Calculated properties

A surface O atom (bonded to 5 Al; 2.2 Å below the adsorbate-free surface's top heavy atom; one of 2 alike) beside the adsorbed product of the step HfCl4 → HfCl3* + Cl* on bare α-Al2O3(0001) (coverage 0.73 per nm²) was studied in r²SCAN+rVV10 (remark: the product may have lower forms), where its d_min(O–Al) equals 1.89 angstrom and its largest bonded O–Al distance equals 2.16 angstrom.